DFT results

With r2SCAN+U+rVV10 and HSE06, we obtain for CoW2Cl10 [Cc, #9] (remark: signs depend on the cell's orientation) a piezoelectric modulus e11 of -0.01 C/m2, a piezoelectric modulus e12 of -0.01 C/m2, a piezoelectric modulus e13 of 0.00 C/m2, a piezoelectric modulus e15 of 0.00 C/m2, a piezoelectric modulus e24 of 0.00 C/m2 and a piezoelectric modulus e26 of -0.01 C/m2.

Calculations on KLiSi2O5 [P21, #4] with DFT (r2SCAN) (remark: signs depend on the cell's orientation) yield a piezoelectric modulus e14 of 0.03 C/m2, a piezoelectric modulus e16 of 0.03 C/m2, a piezoelectric modulus e21 of -0.02 C/m2, a piezoelectric modulus e22 of -0.37 C/m2, a piezoelectric modulus e23 of -0.09 C/m2 and a piezoelectric modulus e25 of 0.11 C/m2.